{"compound": "bare W(110) surface", "system": "Mo(CO)6 adsorbed on a full inhibitor layer of N,N-dimethylaniline (bound by PhNMe2 → C8H10N* + ½ H2; 2.0 per nm²), less one molecule per cell,, simulation cell cross-section 1.48 nm²", "method": "r2SCAN+rVV10", "remark": "the adsorbed molecule has taken so much charge that it has all but reacted", "d(C_ads–W_surf), shortest [angstrom]": 2.07, "precursor Mo height relative to the top of the undisturbed layer (highest heavy atom) [angstrom]": -0.8, "Bader net charge of the adsorbate [e]": -3.79}